Calculated properties

1. cubic Bi1 Th1 (Fm-3m): PBEsol with the coupling to phonons, with spin-orbit coupling γ (with SOC) 5.59 mJ/(mol K²)
2. ThPo (Pm-3m): PBEsol with the coupling to phonons, with spin-orbit coupling γ (with SOC) 2.46 mJ/(mol K²)